DFT results

As measured, V2O3 (R-3c) has a density of 4.87 g/cm³ (293 K). With PBE, we obtain for orthorhombic V<sub>2</sub>O<sub>3</sub> (divanadium trioxide) (Pnma, orthorhombic) a crystallographic density D<sub>x</sub> of 5.273 g/cm^3, a nearest-neighbor distance averaged over all atoms of 2.010 angstrom, a lattice parameter a of 7.243 angstrom, a cell parameter along the b axis of 2.728 angstrom, a cell length c of 9.555 angstrom and a ⟨d⟩ from the V site to its 7 NNs of 2.105 angstrom.